Calculated properties

At the PET-OMAD-S (machine-learned potential) level, the neutral vacancy in zirconium (Zr) (Fm-3m) (27-atom supercell, referenced to the pure elements) shows a formation energy of 1.82 eV. Measurements on Zr (β (bcc), Im-3m) find a vacancy formation energy of 1.75 eV.
At the PBEsol level, CdGeTeO6 (P312) (remark: doubtful) shows a hole mass (harmonic mean over directions) of 1.205 m_e.
According to r²SCAN, a neutral antimony monovacancy (5-fold site) in La2PdNi4Sb3 (P-4m2) (periodic cell with 30 atoms) has a mean outward shift of the defect site's first shell of neighbours of -0.735 Å and a largest shift of a host atom of 1.782 Å.
According to HSE06, CeNiAlSi3 (Cmcm) has a formation energy of -0.51 eV/atom.
At the HSE06 level, cadmium substituting for calcium in CaMgY2Au4 (R-3m) (1 in every 4 substituted) (remark: doubtful: it includes the strain energy of another functional's geometry) shows a substitution energy of 0.41 eV.
At the HSE06 level, a neutral O vacancy (site 2 of 3) in MgY2ZrO6 (P21/c) (40-atom cell, from the pure elements) (remark: doubtful: it includes the strain energy of another functional's geometry) shows a formation energy of 6.66 eV.
According to HSE06, manganese substituting for niobium in niobium digermanide (NbGe2) (P3212) (1 in every 9 substituted) (remark: doubtful) has a net spin moment of the cell of 3.828 μB.
At the r²SCAN level, Na2Li2ZrSO3 (Cm) (remark: doubtful: the cell and its end members may not have kept one structure) shows an energy of mixing from Na2Li2ZrO4 and Na2Li2ZrS4 in the C2/m structure of 30.21 meV/atom.
At the HISS level, neutral antisite titanium on the zirconium sublattice (4-fold site) in Zr2TiN2 (C2/m) (periodic cell with 30 atoms) shows a density of states within about 0.4 eV of the Fermi level of 0.288 states/eV per atom.
According to HSE06, sulfur substituting for selenium (site 2 of 4) in wurtz-kesterite Li2ZnSnSe4 (1 in every 16 substituted) has a calculated widest gap near the Fermi level of 2.649 eV and a calculated gap between filled and empty levels of 2.649 eV. When undoped Li2ZnSnSe4 (monoclinic, Pc) is measured, the band gap is 2.0 eV.
According to MACE-MPA-0 (machine-learned potential), the (0 0 1) Zr8Au surface (I4/mmm) (8.4 Å thin film) has a surface energy of 1.47 J/m2.
According to r²SCAN, the (100) surface of Ti4CO5 (C2/m) (6.1 Å film) has a surface energy of 0.83 J/m2.
At the HSE06 level, the (11-20) Ba2AgAuAs2 surface (P-6m2) (9.1 Å thin film) (remark: doubtful: it includes the strain energy of another functional's geometry) shows a surface energy of 0.68 J/m2.
At the r²SCAN level, the (1 0 0) Sc2Zn surface (Pnma) (12.3 Å thin film) shows a mean distance to the nearest neighbour of 2.776 Å, a distance between the film's outermost nuclei of 11.95 Å and a shortest distance between two atoms of 2.701 Å.
According to PBEsol, the (100) surface of Ca2Rh2Sb (C2/c) (14.4 Å film) has a density of states within about 0.2 eV of the Fermi level of 0.400 states/eV per atom.
According to TASK, a sheet of ZrSnSSe3 (Pmn21) (1 layer) has an electron affinity of 5.84 eV.
According to HSE06, the (11-20) surface of Ni2AgAl3 (P3m1) (8.3 Å film) has a calculated band gap of 0.00 eV.
At the SevenNet-l3i5 (machine-learned potential) level, Sc4Cu4PO7 (P-6m2) (pair in the middle configuration) shows an interaction energy of the pair (negative for attraction) of 2.386 eV.
According to PBEsol, CsCaInBr6 (P312) (remark: doubtful) has a hole mass (harmonic mean over directions) of 2.500 m_e.
According to WC, the (010) surface of Al3PAs2 (Imm2) (11.9 Å film) has a surface energy of 0.85 J/m2.
At the PBEsol+DMFT level, oxygen substituting for sulfur (6-fold site) in Nb6SnS8 (P-3) (1 in every 16 substituted) shows a largest lasting moment of a d shell in the paramagnet of 0.101 μB and a largest instantaneous moment of a d shell of 1.650 μB.
At the PET-MAD-S 1.6 (machine-learned potential) level, zinc substituting for germanium in Ni2ZrGe2 (I4/mmm) (1 in every 10 substituted) shows a substitution energy of 0.79 eV.
According to r²SCAN, Sr2Sc2CuAgTe6 (Amm2) has a volume of 28.8 Å³/atom.
At the PBEsol level, silver substituting for bismuth in A15 Nb3Bi (1 in every 8 substituted) shows a density of states within about 0.4 eV of the Fermi level of 0.971 states/eV per atom.